First-principles data

Pd4Bi in Imma
functional: r2SCAN
Im ε_inter at ħω = 0.5 eV: 81
Im ε_inter at ħω = 0.75 eV: 62
Im ε_inter at ħω = 1 eV: 53
Im ε_inter at ħω = 1.25 eV: 40
Im ε_inter at ħω = 1.5 eV: 33
Im ε_inter at ħω = 2 eV: 23

Ca2MgAg3 in P63/mmc
functional: r2SCAN
ρλ product along the least favorable axis: 15.8 ×10⁻¹⁶ Ω m²

Cl8 H2 Ir1 K1 in P-1, triclinic
functional: r2SCAN+rVV10
AFM ordering temperature (TN): 42 K
magnetic ordering temperature in the mean-field approximation: 96 K
TCW: -90 K
magnon energy bandwidth: 26 meV
maximum magnon velocity: 21 km/s
velocity of the slowest spin waves: 4.3 km/s

Hf1 Pd2 Rh1 in P4/mmm, tetragonal
functional: r2SCAN
Vzz at the Pd nucleus: -6.65 ×10²¹ V/m²
palladium electric field gradient (EFG) asymmetry parameter: 0.13
absolute value of the nuclear quadrupole coupling constant of palladium: 106 MHz
highest Pd NQR frequency: 31.7 MHz

Pa2H4Te3 in C2/m
functional: HSE06
calculated Eg^dir: 1.22 eV
bandgap calculated with spin–orbit coupling (SOC): 0.83 eV
calculated minimum direct band gap with spin-orbit coupling: 0.97 eV

Au1 I6 Tl1 in P-1, triclinic
functional: r2SCAN+rVV10
DOS effective mass md* of the conduction band: 0.74 m0
conduction band effective density of states Nc at 300 K: 1.6e+19 cm^-3
energy distance from the lowest conduction band to the next: 0.95 eV
effective mass of holes: 1.1 m0
density-of-states mass md* for holes: 1.7 m0
valence-band effective DOS at 300 K: 5.6e+19 cm^-3

As1 K1 Li1 Rb1 in R3m, rhombohedral
functional: r2SCAN+rVV10
calculated energy band gap: 0.59 eV

C13H13NO in P-1, triclinic
functional: HSE06
calculated energy band gap: 4.50 eV

Y2IrGa in P4/mmm
functional: r2SCAN
Vzz at the Y nucleus: 5.05 ×10²¹ V/m²
yttrium electric field gradient (EFG) asymmetry parameter: 0.69
Vzz at the Ga nucleus: -1.81 ×10²¹ V/m²
gallium electric field gradient (EFG) asymmetry parameter: 0.00
absolute value of the nuclear quadrupole coupling constant of gallium: 7.46 MHz
highest Ga NQR frequency: 3.73 MHz

Ac1 Fe1 O3 in Pm-3m, cubic
functional: r2SCAN+U
formation energy per atom: -2.84 eV per atom

Cl6 Co1 Sb1 Tl1 in P312, trigonal
functional: HSE06
calculated Eg^dir: 3.42 eV
bandgap calculated with spin–orbit coupling (SOC): 3.19 eV

La1 Ni1 Si3 in Cmmm, orthorhombic
functional: r2SCAN
average atomic basin volume of lanthanum from Bader analysis: 20.2 Å^3
average atomic basin volume of nickel from Bader analysis: 14.6 Å^3
average atomic basin volume of silicon from Bader analysis: 18.2 Å^3

Co2 Ni5 V2 in P-1, triclinic
functional: r2SCAN
maximum sphere-projected spin moment: 1.67 μ_B

Re1 Sc2 Si2 in P4/mbm, tetragonal
functional: r2SCAN
Fermi-level density of states g(EF) in the presence of SOC: 0.41 per eV per atom

Ag6 F12 Nb1 in R-3, rhombohedral
functional: r2SCAN
shortest Nb–F bond length: 1.91 Å
shortest Ag–F bond length: 2.21 Å

Ca1 Ge1 Mg3 N4 in Cm, monoclinic
functional: r2SCAN
energy separation between the two highest valence bands: 0.29 eV

CdNi(TeO3)2 in P1
functional: HSE06
calculated energy band gap: 3.78 eV

ordered VI0.5Br2.5 in P1, triclinic
functional: HSE06
calculated energy band gap: 2.24 eV

O5 P1 V1 in P21/c, monoclinic
functional: r2SCAN shifted to the HSE06 gap
long-wavelength refractive index: 2.05
clamped-ion dielectric permittivity ε(∞): 4.21
real refractive index (589 nm): 2.15
long-wavelength birefringence: 0.073
birefringence at a wavelength of 589 nm: 0.066
Abbe number: 14

Ca4 La1 Te5 in I4/mmm, tetragonal
functional: r2SCAN+rVV10
formation energy per atom: -1.89 eV per atom

Hf9Mo4As in P63/mmc
functional: r2SCAN
average atomic basin volume of hafnium from Bader analysis: 18.6 Å^3
average atomic basin volume of molybdenum from Bader analysis: 22.2 Å^3
average atomic basin volume of arsenic from Bader analysis: 25.1 Å^3

Br8 In2 Np1 Sr1 in P2/m, monoclinic
functional: r2SCAN+rVV10
formation energy per atom: -1.48 eV per atom

AgCuHgGeS4 in I-4
functional: r2SCAN
mh* (ab plane): 0.90 m0
hole effective mass along c: 0.81 m0

Cs4 O12 Pa1 U3 in Im-3m, cubic
functional: r2SCAN+U
number of 5p electrons per cesium atom in filled states: 5.9
occupied Cs 5p band centre relative to the VBM: -6.69 eV
number of 6d electrons per protactinium atom in filled states: 1.6
occupied Pa 6d band centre relative to the VBM: -3.50 eV
number of 5f electrons per protactinium atom in filled states: 1.5
occupied Pa 5f band centre relative to the VBM: -2.21 eV